Computed values

crystal	space group	theory	result
Sc5Te4Se4	P-1	r2SCAN+rVV10	calculated density 4.94 g/cm^3; E_hull (compound itself excluded from the hull) 90 meV per atom; atomisation energy per atom 4.79 eV per atom; electronic density of states at the Fermi level N(EF) 0.11 per eV per atom
Ba2Sc12Pd10CuSb12S2	Pmm2	r²SCAN	calculated density 6.54 g/cm^3; E_hull (compound itself excluded from the hull) 32 meV per atom; atomisation energy per atom 4.64 eV per atom; electronic density of states at the Fermi level N(EF) 0.11 per eV per atom
TlInW2O8	P-3m1, No. 164	r2SCAN+rVV10	calculated density 6.24 g/cm^3; E_hull (compound itself excluded from the hull) 75 meV per atom; atomisation energy per atom 5.77 eV per atom
Co3AlSi3	Ia-3d	r²SCAN	calculated density 5.99 g/cm^3; atomisation energy per atom 4.97 eV per atom; electronic density of states at the Fermi level N(EF) 0.333 per eV per atom